DFT results

- Si, $\mathrm{In_{Si}}$-$\mathrm{Te_{Si}}$ pair, charge 0, spin 1/2, about C3v symmetry, nucleus: Si with 4 Si at 2.36 Å, 4.48 Å from the atom with the most spin, mean of 3 alike: HSE06 (remark: the cell is far too small for this state; the isotropic part lacks core polarization) principal ²⁹Si hyperfine value (smallest in size) -21.6 MHz, principal ²⁹Si hyperfine value (middle in size) -21.7 MHz, principal ²⁹Si hyperfine value (largest in size) -21.8 MHz
- 4H-SiC (P63mc), Ti on Si's site next to interstitial C, 4H polytype, charge -1, spin 1/2, on the quasi-cubic site of Si, about Cs symmetry, nucleus: Si with 4 C at 1.84 to 1.91 Å, 4.39 Å from the atom with the most spin, mean of 2 alike: HSE06 (remark: the isotropic part lacks core polarization) principal ²⁹Si hyperfine value (smallest in size) -13.8 MHz, principal ²⁹Si hyperfine value (middle in size) -14.0 MHz, principal ²⁹Si hyperfine value (largest in size) -17.2 MHz